Compound & System & Theory & Remark & Initial-state E$_B$(defective) − E$_B$(pristine) for Zn 2p, averaged over 3 atoms 3.2 Å from the defect center [eV] & Initial-state E$_B$(defective) − E$_B$(pristine) for Zn 2p, averaged over 9 atoms 3.3 Å from the defect center [eV] \\
\hline
wurtzite ZnO & Zn-site Si, in the q = +2 charge state & r2SCAN & such values missed their lab check, which had only other elements & 1.08 & 1.08 \\